Computed values

Crystal & Symmetry & System & Theory & Remark & Result \\
\hline
tetragonal Ni4YAs2 & P4_2/mnm & structure optimized with r2SCAN & r2SCAN + spin-orbit coupling & - & product ρλ of resistivity and mean free path (constant mean free path, along a) 22.9 ×10⁻¹⁶ Ω m²; product ρλ of resistivity and mean free path (constant mean free path, along c) 11.8 ×10⁻¹⁶ Ω m²; product ρλ of resistivity and mean free path (constant mean free path, from the conductivity's mean over directions) 17.4 ×10⁻¹⁶ Ω m² \\
Ni at the [1-210](10-12) STGB in hcp Ru (tilt axis [1-210], boundary plane (10-12)) & - & 1 solute atom per 0.69 nm² & DFT (PBEsol) & only its sign in r2SCAN was checked against measurements & Rice-Wang change in the work of separation per solute atom (negative if embrittling) (solute left where the cleavage finds it) 0.11 eV \\
ZB indium(III) phosphide & - & W substitutional on In, 1 × 10^20 defects per cm^3, each with charge +1 and 2 unpaired electrons, no phonon scattering by free carriers & r2SCAN + T-matrix and Boltzmann transport & this method missed its lab check on dopants that give free carriers; the defect's scattering is probably a little low; leaves out scattering by the defect's spin or reorientation & lattice thermal conductivity at 300 K (with only the defect's force-constant change) 37.0 W/(m K) \\
amorphous InGaZnO4 of low density (4.75 g/cm³) & - & O atom (bonded to 2 In and 1 Zn; to 2 In and 2 Zn without the defect; 2.69 Å from the defect) at interstitial H (charge +1; as a hydroxyl; nearest metals Zn at 2.5 Å, Ga at 2.6 Å, Zn at 2.6 Å, In at 2.6 Å and In at 2.8 Å) & DFT (r2SCAN) & such values missed their lab check; a learned potential made the glass & quadrupole coupling C_Q of ¹⁷O 4.75 MHz; field-gradient asymmetry η 0.62 \\